Computed values

formula; space group; method; result
AlNaTe2; #140; r²SCAN; ΔHf -0.8 eV atom⁻¹
GaPdSm; #62; r²SCAN; volume per atom 20 A^3/atom